Computed values

1. adsorbate-free Si(001)-(2×1), reaction BH3(g) → BH2* + H* (dissociative adsorption) at facing atoms of two dimer rows (bare Si and bare Si), 2.36 nm² simulation cell: HSE06-D3(BJ)//r²SCAN+rVV10 (remark: not checked against measurements) ΔE_ads before reaction (negative if bound) -1.35 eV
2. (Zn, Mo)-codoped w-GaN with Zn on 6.25% and Mo on 2.08% of cation sites, zero stress, one Ga44Zn3MoN48 special quasirandom structure (SQS), single-domain: DFT (PBEsol) (remark: not checked against measurements) stress-form piezoelectric constant (e33) 0.74 C m⁻², stress-form piezoelectric constant (e31) -0.45 C m⁻², stress-form piezoelectric constant (e15) -0.27 C m⁻², e31,f -0.64 C m⁻²
3. amorphous In-Ga-Zn-O (In:Ga:Zn = 5:1:6), Zn atom (neighbours O at 1.95, 1.97, 1.97 and 2.06 Å; H at 1.91 Å; nearest metal Zn at 2.89 Å; 1.91 Å from the defect) at interstitial H (charge 0; as H on metal; nearest metals Zn at 1.8 Å, Zn at 1.9 Å, In at 2.1 Å, Zn at 2.1 Å and In at 3.2 Å): HSE06 on r²SCAN geometries (remark: a learned potential made the glass; the structure isn't a minimum in HSE06; the isotropic part lacks core polarization; this form is never the stable one in HSE06) Fermi contact term a_iso for ⁶⁷Zn -24.2 MHz, ⁶⁷Zn hyperfine principal value (smallest in magnitude) -17.5 MHz, intermediate-magnitude ⁶⁷Zn A-tensor principal component -27.1 MHz, largest-magnitude ⁶⁷Zn A-tensor principal component -27.9 MHz
4. a single Pt adatom at an A step (with a square microfacet) of Pt(111): transition-state theory on PBEsol (remark: the same calculation in r2SCAN+rVV10 missed its lab check on barriers) rate constant k(25 °C) per path for terrace hops 3.2e+07 s⁻¹, rate constant k(100 °C) per path for terrace hops 2.9e+08 s⁻¹, rate constant k(250 °C) per path for terrace hops 3.6e+09 s⁻¹, rate constant k(400 °C) per path for terrace hops 1.5e+10 s⁻¹
5. gallium nitride, Fe_Ga-V_N associate, charge +1, spin 5/2, about Cs symmetry, nucleus: Ga with 4 N at 1.94 to 1.97 Å, 3.18 Å from the atom with the most spin, mean of 2 alike: hybrid DFT (HSE06) ⁶⁹Ga quadrupolar coupling constant C_Q 7.52 MHz, asymmetry parameter η 0.42, Voronoi atomic spin population ρ 0.009 electrons, site-projected net spin of s character (PAW sphere) 0.002 electrons, N_p↑ − N_p↓ in the atom's PAW sphere 0.005 electrons, integrated d spin density inside the atomic PAW sphere 0.004 electrons
6. gaseous MoCpMe2, name: (cyclopentadienyl)dimethylmolybdenum: binary-encounter-Bethe (BEB) theory on Hartree-Fock orbitals with an ωB97M-V threshold (remark: not checked against measurements; Hartree-Fock's electronic state may differ from DFT's; a ground state's spin is unsure) electron-impact total ionization cross section (TICS) at 50 eV 21.0 Å², electron-impact total ionization cross section (TICS) at 70 eV 22.0 Å², electron-impact total ionization cross section (TICS) at 100 eV 21.3 Å², electron-impact total ionization cross section (TICS) at 200 eV 16.8 Å², electron-impact total ionization cross section (TICS) at 500 eV 9.84 Å², electron-impact total ionization cross section (TICS) at 1000 eV 5.96 Å²
7. Mo [Im-3m], interstitial Cl, most stable site, Cl next to 4 Mo, Cl taken from Cl2 gas: DFT (r2SCAN) (remark: not checked against measurements) heat of solution without zero-point correction 6.17 eV, heat of solution with zero-point correction 6.23 eV
8. an isolated pair of neutral Ge and Y atoms, lowest electronic state found, relative to the separate atoms: scalar-relativistic Hartree-Fock (remark: not checked against measurements) interaction potential at an internuclear distance of 0.7 Å 609.4 eV, interaction potential at an internuclear distance of 0.8 Å 365.8 eV, interaction potential at an internuclear distance of 0.9 Å 232.9 eV, interaction potential at an internuclear distance of 1 Å 153.6 eV, interaction potential at an internuclear distance of 1.1 Å 102.9 eV, interaction potential at an internuclear distance of 1.2 Å 69.30 eV
9. vacuum-separated HfO2 (011) slab containing 8 cation planes and constructed from the non-centrosymmetric orthorhombic structure (space group Pca2_1), polar axis along c, 5 H2O adsorbed on each surface per 37 Å² cell: one-shot HSE06 on r²SCAN+rVV10 orbitals and geometries (remark: the same calculation in r2SCAN+rVV10 missed its lab check; includes the effect of the field from its faces' net charge; rough, as the bare film leaves this phase) average adsorption energy E_ads per H2O molecule, referenced to the clean slab (negative if favourable) -0.803 eV
10. amorphous Si3N4 with 4.3 NH2 and 4.3 NH per nm², etch step (*N)2SiF2 + HF(g) + H2O(g) → (*N)SiF3 + *NH + H2O(g) (HF breaking the Si-N back bond, with H2O as the proton's relay; once the site has reacted with 1 HF), at the Si that starts bonded to F at 1.59, F at 1.61, N at 1.73 and N at 1.75 Å, whose 1.73 Å bond breaks, 1.16 nm² cell: r²SCAN+rVV10 (remark: its edge-sharing tetrahedra may be unusually reactive; one patch of a glass that a learned potential made; one site of one small amorphous model; the surface is metastable, as it has a lower form) vacuum-referenced energy of the slab's highest occupied state after reaction and desorption of any volatile product -4.93 eV, lowest unoccupied energy level of the slab relative to vacuum after the reaction step and removal of any gaseous product -0.90 eV, dipole moment change Δμ_z per cell (z pointing out of the surface, after minus before the step, any volatile product removed) -0.01 e Å
11. bare MgO(100), reaction MgCl2* + CO(g) → MgCl2(CO)* at a top Mg atom (originally bonded to 5 O), 1.41 nm² cell: RPBE//r²SCAN+rVV10 (remark: not checked against measurements; a state may be metastable) ΔE of ligand uptake 0.41 eV
12. amorphous In2O3, O atom (bonded to 4 In at 2.11 to 2.21 Å) (the higher in coupling of 2 such), defect-free, quenched sample 2: LAK on r²SCAN geometries (remark: such values missed their lab check; a learned potential made the glass) ¹⁷O NMR quadrupolar coupling parameter C_Q 1.92 MHz